Computed values

Calculations on P63mc GaN containing 1.2×10²¹ cm⁻³ of Ge_N substitutional defects (2.78% of N sites) (neutral dopants arranged periodically, fixed undoped r2SCAN cell, without spin-orbit interaction) with r2SCAN (remark: not checked against measurements; the valence band edge is ill-defined) yield a computed mean energy of the lowest minority-spin impurity band in the gap (above the valence band edge) of 0.86 eV, a computed bottom of the lowest minority-spin impurity band in the gap (above the valence band edge) of 0.67 eV, a computed top of the lowest minority-spin impurity band in the gap (above the valence band edge) of 1.51 eV, a filling of the lowest minority-spin impurity band in the gap of 94 %, a share on Ge of the lowest minority-spin impurity band in the gap of 30 % and a share on Ge's neighbors of the lowest minority-spin impurity band in the gap of 26 %.

Calculations on 3C-SiC (F-43m) with Ga on 6.25% of the C sites (3.0×10²¹ cm⁻³) (periodic array of neutral dopants, at the undoped r2SCAN lattice, no spin-orbit coupling) with TASK on r2SCAN geometries (remark: not checked against measurements; its carriers are neither clearly free nor bound; the valence band edge is ill-defined) yield a computed mean energy of the lowest minority-spin impurity band in the gap (above the valence band edge) of 0.76 eV, a computed bottom of the lowest minority-spin impurity band in the gap (above the valence band edge) of 0.55 eV, a computed top of the lowest minority-spin impurity band in the gap (above the valence band edge) of 1.51 eV, a filling of the lowest minority-spin impurity band in the gap of 97 %, a share on Ga of the lowest minority-spin impurity band in the gap of 33 % and a share on Ga's neighbors of the lowest minority-spin impurity band in the gap of 27 %.

With r2SCAN, we obtain for 4H-SiC (P63mc) with Al on 1.56% of the C sites (7.6×10²⁰ cm⁻³) (periodic array of neutral dopants, site beside 4 Si (hexagonal), at the undoped r2SCAN lattice, site symmetry 3m, no spin-orbit coupling) (remark: not checked against measurements; another form is close in energy, and other methods may prefer it) a computed mean energy of the lowest minority-spin impurity band in the gap (above the valence band edge) of 1.00 eV, a computed bottom of the lowest minority-spin impurity band in the gap (above the valence band edge) of 0.96 eV, a computed top of the lowest minority-spin impurity band in the gap (above the valence band edge) of 1.01 eV, a filling of the lowest minority-spin impurity band in the gap of 100 %, a share on Al of the lowest minority-spin impurity band in the gap of 20 % and a share on Al's neighbors of the lowest minority-spin impurity band in the gap of 31 %.